DFT results

WTiSe2Te2 (P3m1), neutral Ti vacancy, 24-atom cell; LDA (remark: doubtful: the average over energy may be far from the value at the Fermi level itself, and can even change the other way); D(E) averaged from about 0.4 eV below to about 0.4 eV above EF 0.329 states/eV per atom
HfMoN2 (hafnium molybdenum nitride) (P-6m2); GGA-PBEsol; V/N 11 Å^3/atom
monoclinic AlNbO4 (C2/m), (100) surface, 17.4 Å film; HSE06@PBE; ionisation energy 8.9 eV
Ag-Sn compound Ag3Sn (Pmmn), (100) surface, 7.2 Å slab; GGA-PBE (remark: doubtful: it includes the strain energy of another functional's geometry); surface formation energy 0.5 J m⁻²